Simulation summary

Q: What does RPBE give for F at the (11-21)[1-100] symmetric tilt grain boundary in hcp Ru (1.19 solute atoms per nm²) (remark: the same calculation in r2SCAN missed its lab check)?
A: The E_seg at the most stable site (reference: most stable site in bulk Ru, negative = bound) is -1.06 eV.